Simulation summary

At the r2SCAN+rVV10 level, v$_\text{Pd}^{0}$ (site 3 of 3) in Mg$_6$Pd$_5$Sn in C2/m, #12 (24-atom cell) shows an electronic DOS in a window of about ±0.4 eV centered on the Fermi energy of 0.332 states/eV per atom.

According to DFT (PBEsol), the (11-20) surface of Pt3Cu in R-3m (5.4 Å film) has a vacuum work function of 5.33 eV.

According to HSE06 hybrid DFT, a (001)-oriented Ti$_5$C$_4$O surface in Immm, #71 (22.8 Å film) has a computed VBM–CBM gap of 0.00 eV.

According to r2SCAN+rVV10, Sn$_\text{Pt}$ in Pt$_3$In$_7$ in Im-3m, #229 (1 in 12) has a ΔE$_{sub}$ of 2.54 eV.

According to r2SCAN meta-GGA, Sn$_2$SbTe$_3$Se in C2, #5 has a mean interatomic distance between selenium and its 4 nearest neighbouring atoms of 2.995 Å and a mean interatomic distance between tellurium and its 4 nearest neighbouring atoms of 3.065 Å.

At the DFT-LDA level, Ru$_\text{Te}$ in paratellurite (TeO$_2$) (1 in 8) shows a total magnetic moment per cell of 1.999 μ_B and a largest atomic spin magnetic moment of 1.295 μ_B.

According to DFT (PBEsol), PbSn$_4$Se$_5$ in C2/m, #12 (remark: without LO-TO splitting) has an ω$_{max}$(Γ) of 140 cm-1.

According to r2SCAN meta-GGA, a (101)-oriented La$_2$Zr$_2$O$_5$Te$_2$ surface in I4/mmm, #139 (4.1 Å film) has a surface energy per unit area of 0.77 J m-2.

According to DFT-LDA, Bi incorporated on the Al sublattice in zinc-blende AlSb (substitution level 1/27) (remark: doubtful) has a ΔE$_{sub}$ of 1.64 eV.

According to r2SCAN+D3(BJ), a two-dimensional (2D) nanosheet of W$_2$Se$_3$Te in P2/m, #10 (2 layers) has an ionization potential (IP) of 4.65 eV.

According to mTASK, wurtzite MgTe has a computed largest spacing between adjacent energy levels near the Fermi level of 5.367 eV and a computed highest occupied to lowest unoccupied eigenvalue gap of 5.367 eV. In experiments on it, the band gap is 3.49 eV (β, wurtzite, direct).

According to DFT-LDA, a two-dimensional (2D) nanosheet of LuInI$_6$ in C2, #5 (1 layer) (remark: doubtful: it includes the strain energy of another functional's geometry) has an E$_{form}$ of -1.23 eV/atom.